Simulation summary

formula, symmetry, system, functional, remark, result, experimental value
B4PAsSb2, Pmm2, at 6 GPa, LDA, -, mean atomic volume 14.1 Å^3/atom, -
Pb3SeTe2, Immm, -, SevenNet-l3i5 (machine-learned potential), -, mean atomic volume 33.6 Å^3/atom, -
Sr6HfO8, Fm-3m, -, SevenNet-0 (machine-learned potential), -, lowest optical phonon frequency at Γ (imaginary shown as negative) 71.41 1/cm, -
InGa3P3Sb, P3m1, at 3 GPa, HSE06, -, calculated Eg 0.38 eV, -
Be2SSe, P-4m2, -, HSE12s, -, calculated Eg 3.40 eV, -
Cd2TiSe2S2, Fmm2, -, LAK, -, effective mass of electrons 0.74 m_e, -
Pd2InAl, P4/mmm, -, r²SCAN, -, enthalpy of formation -0.74 eV/atom, -
SrRuTeO6, P312, -2.4% uniaxial strain along [0001], MACE-MPA-0+D3(BJ) (machine-learned potential), -, lowest optical phonon frequency at Γ (imaginary shown as negative) 127.3 1/cm, -
B3 BeTe, -, +1% uniaxial strain along [001], r²SCAN, -, crystallographic density Dx 4.975 g cm⁻³; average nearest-neighbor distance 2.456 angstrom; shortest Te–X distance (X in the first shell) 2.456 angstrom; longest Te–neighbour distance in the first coordination sphere 2.456 angstrom; ⟨ε⊥⟩ -0.271 %, "unstrained BeTe (zincblende, F-43m): density 5.09 g/cm³ (calculated density)"
Hf2Pd3Ag, P4mm, -, PBEsol, -, single-crystal elastic constant C33 279.9 GPa; single-crystal elastic constant C44 72.56 GPa; Voigt-Reuss-Hill Poisson ratio ν_VRH 0.327; polycrystalline longitudinal sound velocity 4.465 km/s; transverse wave speed cT in a polycrystalline solid 2.263 km/s; elastic Debye temperature θD 294.6 K, -
YLuO3, R32, -, PET-OMat-S (machine-learned potential), -, mean atomic volume 14.2 Å^3/atom, -
Sn6SiO8, F-43m, at 7.5 GPa, HSE06, -, lowest optical phonon frequency at Γ (imaginary shown as negative) -88.34 1/cm, -
GeF4, I-43m, -, SOGGA, -, calculated Eg 5.66 eV, -
CsPbBr3, I4/mcm, "+1.6% biaxial strain in the (110) plane, other dimensions held", LDA, -, strain energy Es 3.734 meV per atom; average in-plane stress (σxx + σyy)/2 (tensile > 0) 0.976 GPa, -
ZrTi2Pt3Si3, P3m1, +1% biaxial strain in the (0001) plane, SCAN+rVV10, -, strain energy Es 3.353 meV per atom; average in-plane stress (σxx + σyy)/2 (tensile > 0) 3.188 GPa, -
SrCaMg4Ga2Sn2, Amm2, -, HSE06, -, enthalpy of formation -0.42 eV/atom, -
Ag5Sn, R32, -, HSE12, without LO-TO splitting, ω_max(Γ) 154 1/cm, -
Rb2TlInO4, P2/m, +2% biaxial strain in the (010) plane, r²SCAN, -, mean atomic volume 16.6 Å^3/atom, -
La3As2P, P-3m1, -, HSE06, -, bulk modulus K 72 GPa, -
HfMo2N2, Immm, -, MS-B86bl, -, density of states N(E) averaged over approximately EF ± 0.2 eV 0.467 states/eV per atom, -
LaYMn2Co2Sb4, C222, -, PBEsol, -, enthalpy of formation -0.33 eV/atom, -
Hf2NbZn, P4/mmm, -, MS-B86bl, -, calculated Eg 0.00 eV, -
W2IrRu, P4/mmm, -, HSE06, -, lowest optical phonon frequency at Γ (imaginary shown as negative) 104.7 1/cm, -
Fr2Na3Br2Cl3, Cm, -, DD-r2SCANH, -, calculated Eg 7.24 eV, -
MgZn2Te3, P-4m2, -, HISS+SOC, -, calculated Eg 2.50 eV, -
Zr2WRh, P4/mmm, -, OFR2, -, mean atomic volume 17.9 Å^3/atom, -
Ca3Sn2PbTe6, C2/m, +0.5% biaxial strain in the (001) plane, DD-r2SCANH+SOC, -, calculated Eg^dir 0.218 eV, -
beta-ZrSi, Cmcm, +3% biaxial strain in the (010) plane, WC, -, density of states N(E) averaged over approximately EF ± 0.2 eV 0.343 states/eV per atom, -
Zn2ScGa3O8, R-3m, -, PBEsol+U, -, mean atomic volume 10.5 Å^3/atom, -
ZrAgIn2, P4/mmm, -, PBEsol, -, enthalpy of formation -0.31 eV/atom, -
LuTaO4, P2/c, +2.4% uniaxial strain along [010], r²SCAN, -, calculated Eg^dir 4.959 eV, -
Nb2Pt, P4/nmm, -, WC, -, enthalpy of formation -0.39 eV/atom, -